Simulation summary

CH$_2$N–H bond-breaking step CH$_3$N* → CH$_2$N* + H* on Al-terminated D023-ZrAl$_3$(110) | RPBE//rev-vdW-DF2 | activation barrier from the adsorbed reactant 1.18 eV
ruthenium metal (Ru) (P6$_3$/mmc), pair of substitutional copper (replacing ruthenium) and interstitial carbon atoms, 96-site supercell, pair separation 4.48 Å, 1 common host neighbor, C coordinated by 6 Ru | DFT (r2SCAN) (remark: not checked against measurements) | binding energy (positive if they attract) 0.059 eV
m-zirconium dioxide, nearest-neighbor La$_{Zr}$–F$_{O}$ pair, charge state 0, at the O site coordinated by 3 Zr at 2.05–2.16 Å | DFT (r2SCAN) (remark: such values missed their lab check) | initial-state O 1s binding-energy shift from the perfect crystal (one atom 2.2 Å from the defect's centre) -0.18 eV | initial-state O 1s binding-energy shift from the perfect crystal (one atom 2.3 Å from the defect's centre) -0.13 eV | initial-state O 1s binding-energy shift from the perfect crystal (one atom 2.4 Å from the defect's centre) -0.34 eV | initial-state O 1s binding-energy shift from the perfect crystal (one atom 2.6 Å from the defect's centre) -0.10 eV | initial-state O 1s binding-energy shift from the perfect crystal (one atom 3.0 Å from the defect's centre) 0.06 eV | initial-state O 1s binding-energy shift from the perfect crystal (one atom 3.2 Å from the defect's centre) 0.02 eV
amorphous In-Ga-O with In:Ga = 2:1, O atom (bonded to 3 In at 2.11 to 2.15 Å), defect-free, melt-quenched sample 7 | HSE06 on r²SCAN geometries (remark: such values missed their lab check; a learned potential made the glass) | quadrupole coupling C_Q of ¹⁷O 5.30 MHz
silicon carbodiimide nitride (Si$_2$CN$_4$) (Aea2), point defect Pt$_{C}$ | hybrid DFT (HSE06) | highest stable charge 1 e
a-In–Ga–Zn–O with cation ratio In:Ga:Zn = 1:2:1, Ga atom (bonded to 4 O; 3.53 Å from the defect) at an O vacancy holding one H (charge -1; as H on metal; the missing O was bonded to 2 In and 1 Ga; nearest metals Zn at 1.6 Å, Ga at 1.7 Å, In at 2.3 Å, In at 2.5 Å and In at 3.7 Å) | DFT (r2SCAN) (remark: such values missed their lab check; a learned potential made the glass; metals trap two of the electrons, and in HSE06 such forms are almost never as stable as charge +1) | quadrupole coupling C_Q of ⁷¹Ga 11.8 MHz | field-gradient asymmetry η 0.79
clean Rh(111), band of the Rh-O stretch of O bonded to Mo and Rh (one mode per cell) at the reacting site after the step MoO2Cl* → MoO2* + Cl* (earlier: MoO2Cl2 dissociates at its bond to Cl), simulation cell of 1.0 nm² | DFT (PBEsol) (remark: not checked against measurements; the product may have lower forms) | infrared intensity (per cell, field normal to the surface) 4.7 km/mol
CoF2(110), reaction CoCl* + F* + SiCl4(g) → CoCl2* + SiFCl3(g) at a top Co atom (originally bonded to 5 F), 1.25 nm² cell | HSE06-D3(BJ)//r²SCAN+rVV10 (remark: not checked against measurements; a structure isn't fully relaxed) | reaction energy of the ligand's uptake -0.76 eV
gas-phase protolysis MnCp2 + HBr → MnCpBr + CpH | PBE0-D3(BJ)//ωB97X-D3(BJ) (remark: the same calculation in ωB97M-V missed its lab check on activation energies; a ground state's spin is unsure) | activation enthalpy at 298 K (from separated reactants, sextet path) -2.8 kJ/mol
hexagonal gallium(III) nitride, nearest-neighbor Sc$_{Ga}$–Ge$_{Ga}$ pair, charge +1, atom: Sc with 4 N at 2.05 to 2.10 Å, part of the defect | PBEsol ΔSCF on r²SCAN geometries (remark: such values missed their lab check, which had only other elements) | core-level Sc 2p binding-energy shift (relative to Sc on Ga's site at charge 0) 0.49 eV
wurtzite BeO (P63mc), vacancy of O, net spin 0 μB at charge +2 and 1 μB at charge +1 | DFT (r2SCAN) (remark: such energies were too low in their lab check) | vertical emission energy if radiative (electron capture at charge +2) 3.43 eV | vertical photoionization energy (electron release from charge +1) 7.43 eV | vertical emission energy if radiative (hole capture at charge +1) 1.13 eV | vertical photoionization energy (hole release from charge +2) 5.13 eV
zincite (zinc(II) oxide), nearest-neighbor Sn$_{Zn}$–Si$_{Zn}$ pair, charge +2, Cs symmetry, local vibrational mode: the 3rd highest of 6 | DFT (r2SCAN) | share of the mode's kinetic energy (on the defect's Si) 0.43 | share of the mode's kinetic energy (on an O 1.67 Å from the defect's Si) 0.23 | share of the mode's kinetic energy (on an O 1.66 Å from the defect's Si, the higher in share of 2 such) 0.18 | share of the mode's kinetic energy (on an O 1.66 Å from the defect's Si, the lower in share of 2 such) 0.13 | angle of the motion from the c axis (for the defect's Si) 68 degrees
reaction AlH3(N(CH3)3)* → AlH2(N(CH3)3)* + H* on Al-terminated RuAl(100) precovered with 1.9 dmbd per nm², 1.61 nm² cell, dmbd: 2,3-dimethylbutadiene | RPBE//rev-vdW-DF2 | activation barrier from the adsorbed reactant 1.15 eV | energy of the transition state relative to the gas-phase reactant 0.17 eV
gas-phase silylation Cu(acac)2 + SiH$_2$Cl$_2$ → Cu(SiHCl$_2$)(acac) + Hacac, Hacac: acetylacetone (enol), acac: acetylacetonate | r²SCAN-D4//ωB97X-D3(BJ) (remark: not checked against measurements) | activation enthalpy at 298 K (from separated reactants, doublet path) 109.3 kJ/mol
interstitial Rh in amorphous La$_2$Si$_2$O$_7$, charge 0 e, most stable site in each amorphous cell, cell-averaged | r²SCAN+rVV10 on r²SCAN geometries (remark: not checked against measurements; a learned potential made the glass) | solution energy (against bulk Rh) 2.26 eV | solution energy (against a free Rh atom) -3.53 eV
ordered Hf$_{0.5}$Zr$_{0.5}$O$_2$ (Pc), nearest-neighbor Sc$_{Hf}$–C$_{O}$ pair, polar orthorhombic phase, Hf and Zr in alternate (001) planes, charge 0, spin 1/2, on the O site with 2 Hf and 1 Zr at a mean 2.11 Å, about C1 symmetry, nucleus: Sc with 6 O at 2.03 to 2.28 Å and 1 C at 2.26 Å, part of the defect, 2.26 Å from the atom with the most spin | DD-PBE0 on HSE06 geometries (remark: transition-metal guests' couplings missed their lab check; this charge is never the stable one) | isotropic ⁴⁵Sc hyperfine coupling a -8.29 MHz | axial ⁴⁵Sc hyperfine coupling b (A∥ = a + 2b) 2.99 MHz
(101) surface of α-cristobalite SiO$_2$ with 4.9 Q³ silanols/nm², band of the rock of CH3 bonded to N (mixed with the bend of OH bonded to Si; the higher in wavenumber of 2 such; one mode per cell) at the reacting site after the step O-HfCl3* + MeNH2 → O-HfCl2(NHMe)* + HCl (earlier: HfCl4 binds at O-H and loses Cl as HCl), simulation cell of 1.6 nm² | r²SCAN+rVV10 (remark: such values missed their lab check in r2SCAN+rVV10; the product may have lower forms) | harmonic wavenumber 1122 cm-1
cubic indium(III) oxide, nearest-neighbor N$_{O}$–Mg$_{In}$ pair, charge state +2, S = 1, In site with 6 O neighbors at 2.19 Å on average, approximate C1 symmetry | r²SCAN on HSE06 geometries (remark: such values missed their lab check; not corrected for spin contamination) | zero-field splitting D (spin-spin part only) 35687 MHz | size of the zero-field splitting E (spin-spin part only) 246 MHz
Zn- and W-codoped o-Hf$_{0.5}$Zr$_{0.5}$O$_2$ (Pca2₁), Zn at 6.25% and W at 6.25% of the cation sublattice, fully relaxed, single Hf$_{14}$Zr$_{14}$Zn$_2$W$_2$O$_{64}$ SQS | r²SCAN+rVV10 (remark: not checked against measurements) | Hill bulk modulus 200 GPa | Hill shear modulus 103 GPa
Lu-doped polar orthorhombic HfO$_2$ (Pca2₁) with Lu on 6.25% of cation sites and charge-compensating vacancies on 1.56% of O sites, (001) epitaxial film, biaxial strain of -2%, alloy modelled by one Hf$_{30}$Lu$_2$O$_{63}$ SQS, spatially uniform switching where the spacer layers turn polar and the polar layers turn into spacers | DFT-LDA (remark: not checked against measurements) | switching barrier 61.8 meV per formula unit | energy of the reversed state relative to the start, with the dopants left in place 20.5 meV per formula unit | spontaneous polarization (half the charge switched along c) 56.8 μC/cm²
diffusion of Zn along the Cu(111)–TaN(0001) coincidence boundary, with N-terminated WC-type TaN, 4:3 coincidence cell, rotation angle 30°, TaN strained by -0.6% and -0.6% | DFT (PBEsol) (remark: the same calculation in r2SCAN missed its lab check; an idealized interface) | activation energy including any defect formation (along [-101]) 0.97 eV | activation energy including any defect formation (along [1-21]) 0.97 eV | activation energy in the easiest direction minus the bulk's -1.04 eV | activation energy in the easiest direction minus the bulk's, plus the segregation energy -1.08 eV
bulk CuCl crystal (F-43m), etch reaction CuCl(s) + NMe3(g) → CuCl(NMe3)(g) | HSE06-D3(BJ)//r²SCAN+rVV10 (remark: only r2SCAN+rVV10 has a lab check's verdict) | overall reaction energy per atom removed 0.71 eV
a-In–Ga–Zn–O with cation ratio In:Ga:Zn = 3:2:1, O atom (bonded to 1 In, 1 Ga and 1 Zn; 3.84 Å from the defect) at interstitial H (charge +1; as a hydroxyl; nearest metals Ga at 2.2 Å, Ga at 2.4 Å, Zn at 2.5 Å, In at 3.0 Å and In at 3.0 Å) | DFT (r2SCAN) (remark: not checked against measurements; a learned potential made the glass; without the cell's charged background, about 0.2 eV higher per unit of positive charge; with the core hole its sign may differ) | initial-state O 1s binding-energy shift (relative to its element's mean in the defect-free film) -0.06 eV | initial-state O 1s binding-energy shift (relative to the same atom without the defect) 0.05 eV
gaseous NbO(OH)2, name: dihydroxooxoniobium | G0W0@ωB97X-D3(BJ)//ωB97X-D3(BJ) (remark: not checked against measurements) | binding energy of occupied level 7 (counted from the highest, with levels of like energy grouped) 17.3 eV | binding energy of occupied level 8 (counted from the highest, with levels of like energy grouped) 26.9 eV | binding energy of occupied level 9 (counted from the highest, with levels of like energy grouped) 30.6 eV
a-In–Ga–Zn–O with cation ratio In:Ga:Zn = 1:4:1, O atom (bonded to 2 In and 2 Ga; 2.80 Å from the defect) at an O vacancy (charge +2; the missing O was bonded to 1 In and 2 Ga; nearest metals In at 1.8 Å, Ga at 2.2 Å, Ga at 2.5 Å, In at 3.2 Å and Ga at 3.5 Å) | DFT (r2SCAN) (remark: not checked against measurements; a learned potential made the glass; includes a lasting rearrangement of the glass; without the cell's charged background, about 0.2 eV higher per unit of positive charge; with the core hole its sign may differ) | initial-state O 1s binding-energy shift (relative to its element's mean in the defect-free film) 0.23 eV | initial-state O 1s binding-energy shift (relative to the same atom without the defect) 0.41 eV
Ge monovacancy near the interface between GeO$_2$ and Ge(001), 3.5 Å into the Ge from interface 1, at a site bonded to 4 Ge | hybrid DFT (HSE06) (remark: one site in one model; one charge is only metastable; a nearby site is lower; a lower state of another sort isn't counted; not converged with the cell's size; this method missed its lab check) | vertical level above valence band of Ge (charge +1 to 0) -0.04 eV | relaxation energy after the vertical transition (charge +1 to 0) 0.33 eV | mass-weighted displacement ΔQ between the charge states (+1/0) 4.7 amu^½ Å
the reaction SiH3CH3* → CH3* + SiH3* on Si-terminated NiSi2(111) precovered with 1.7 PF3 per nm², 1.15 nm² cell | rev-vdW-DF2 (remark: not checked against measurements; an adsorbed state may be short-lived) | reaction energy (each species adsorbed separately) -0.94 eV
a-In–Ga–Zn–O with cation ratio In:Ga:Zn = 5:1:6, Zn atom (neighbours O at 1.93, 1.93 and 1.95 Å; H at 1.68 Å; nearest metal In at 3.15 Å; 1.68 Å from the defect) at interstitial H (charge -1; as H on metal; nearest metals Zn at 1.7 Å, In at 1.9 Å, Zn at 2.2 Å, Zn at 3.3 Å and In at 3.5 Å) | DFT (r2SCAN) (remark: such values missed their lab check; a learned potential made the glass; usually not the lowest form at this charge; the sign means little, as η is near 1) | quadrupole coupling C_Q of ⁶⁷Zn -13.1 MHz | field-gradient asymmetry η 1
amorphous Al2O3 with 7.2 F per nm², surface Al atom (bonded to F and 4 O, and to Cl of the adsorbate; 1.9 Å below the adsorbate-free surface's top heavy atom) beside intact adsorbed Cl2, coverage 0.90 per nm² | r²SCAN ΔSCF on r²SCAN+rVV10 geometries (remark: its lab check passed, but had no case like this; one small patch, and a learned potential made the glass; the surface is metastable, as it has a lower form; its calibration, in a metal, may not carry over) | core-level Al 2p3/2 binding energy (from the vacuum level of the adsorbate-free surface, calibrated to one measured line) 81.94 eV
zincblende indium(III) phosphide, point defect Mn$_{In}$, charge -1, spin 5/2, about Td symmetry, nucleus: P with 4 In at 2.56 Å, 10.55 Å from the atom with the most spin, mean of 12 alike | r²SCAN on HSE06 geometries (remark: the isotropic part lacks core polarization) | isotropic ³¹P hyperfine coupling a 0.97 MHz | axial ³¹P hyperfine coupling b (A∥ = a + 2b) 0.08 MHz
amorphous In-Ga oxide (In:Ga = 1:1), O atom (bonded to 2 In and 1 Ga; 2.46 Å from the defect) at an O vacancy with one H 3.3 Å away (charge -1; as H on metal; the missing O was bonded to 1 In and 2 Ga; the metals nearest to the vacant site are In at 1.5 Å, Ga at 1.7 Å, Ga at 2.7 Å, Ga at 3.5 Å and In at 3.7 Å) | DFT (r2SCAN) (remark: not checked against measurements; a learned potential made the glass; metals trap two of the electrons, and in HSE06 such forms are almost never as stable as charge +1; without the cell's charged background, about 0.2 eV higher per unit of positive charge; with the core hole its sign may differ) | initial-state O 1s binding-energy shift (relative to its element's mean in the defect-free film) -0.54 eV | initial-state O 1s binding-energy shift (relative to the same atom without the defect) -0.10 eV
amorphous Ga-Zn-O with Ga:Zn = 1:2, Zn atom (bonded to 4 O; 3.81 Å from the defect) at an O vacancy holding two H (charge 0; as two H on metals; the missing O was bonded to 2 Ga and 1 Zn; nearest metals Zn at 1.7 Å, Ga at 2.3 Å, Ga at 2.3 Å, Zn at 3.4 Å and Ga at 3.4 Å) | HSE06 on r²SCAN geometries (remark: such values missed their lab check; a learned potential made the glass) | quadrupole coupling C_Q of ⁶⁷Zn 19.6 MHz